PBEsol on HSE06 geometries run on monoclinic ZrO2 [P21/c], Ca on Zr's site next to Cl on O's site, charge 0, spin 1/2, on the O site with 3 Zr at a mean 2.09 Å, about C1 symmetry, nucleus: Zr with 7 O at 2.07 to 2.29 Å and 1 Cl at 2.87 Å, 2.13 Å from the atom with the most spin (remark: this charge is never the stable one; the isotropic part is numerically unsure by about 3 MHz; the isotropic part lacks core polarization) finished: isotropic ⁹¹Zr hyperfine coupling a = 4.55 MHz